Simulation summary

| Compound | Symmetry | Method | Crystallographic density D$_{x}$ [g/cc] | Decomposition energy (negative if stable) [meV atom⁻¹] | Cohesive energy E$_{c}$ [eV atom⁻¹] |
|---|---|---|---|---|---|
| orthorhombic NaBeP | #62 | r2SCAN+rVV10 | 2.39 | 122 | 3.32 |